Calculated properties

r2SCAN+rVV10 predicts that MoCl5 adsorbed on OH-terminated amorphous HfO2 (6.7 OH nm⁻²) (molecular adsorption, coverage 0.84 nm⁻²) (remark: one small patch, and a learned potential made the glass; a bond of the surface opens) has a shortest bond from adsorbate Cl to surface Hf of 2.72 Å, a shortest bond from adsorbate Mo to surface O of 1.77 Å, a shortest hydrogen bond (O-H···Cl, from the surface's H to the acceptor) of 2.10 Å and a largest change in Mo-Cl bond length on adsorption of 0.328 Å.